Simulation summary

Q: What does r2SCAN meta-GGA give for MgHF (No. 46)?
A: The E_form is -2.05 eV/atom.

Q: What does PET-OMat-S (machine-learned potential) give for SrPd2B2 (No. 70)?
A: The E_form is -0.22 eV/atom.